Simulation summary

With DFT-LDA, we obtain for a Be2ZnTe3(010) slab (space group Cc) (6.1 Å film) a computed band gap of 1.78 eV.